1. Ba2PbSrO4 (Cmmm, no. 65): MACE-MPA-0 (machine-learned potential) polycrystalline shear modulus in the Voigt-Reuss-Hill approximation 38.71 GPa, Hill-averaged Young's modulus 98.98 GPa, highest phonon frequency at q = 0 for the cell used in the calculation 390.2 cm⁻¹, Hill-averaged Poisson ratio 0.279, isotropic aggregate V_P 4.381 km/s, v_t (polycrystal) 2.428 km/s
2. GdGaO3 (R3c, no. 161): MACE-MPA-0 (machine-learned potential) polycrystalline shear modulus in the Voigt-Reuss-Hill approximation 59.61 GPa, Hill-averaged Young's modulus 153.6 GPa, highest phonon frequency at q = 0 for the cell used in the calculation 664.5 cm⁻¹, Hill-averaged Poisson ratio 0.288, isotropic aggregate V_P 5.058 km/s, v_t (polycrystal) 2.758 km/s
3. Hf3Ti5In2 (C2, no. 5): PET-OMAD-S (machine-learned potential) polycrystalline shear modulus in the Voigt-Reuss-Hill approximation 20.20 GPa, Hill-averaged Young's modulus 56.82 GPa, highest phonon frequency at q = 0 for the cell used in the calculation 221.9 cm⁻¹, enthalpy of mixing ΔH_mix from the Immm end members Ti4In and Hf4In 20.45 meV/atom, Hill-averaged Poisson ratio 0.407, isotropic aggregate V_P 3.830 km/s
4. ZrAu2 (I4/mmm, no. 139): PET-OMAD-S (machine-learned potential) polycrystalline shear modulus in the Voigt-Reuss-Hill approximation 38.93 GPa, Hill-averaged Young's modulus 107.6 GPa, elastic modulus C11 166.3 GPa, elastic modulus C12 157.1 GPa, elastic modulus C13 117.5 GPa, elastic modulus C33 267.0 GPa